MgZn5GaAl3O12 (Cm) by r2SCAN+D3(BJ)-ATM (remark: doubtful: it includes the strain energy of another functional's geometry) → energy of mixing ΔE_mix (reference states: Zn6GaAl3O12 and Mg6GaAl3O12, both in space group Cm) 0.260 meV/atom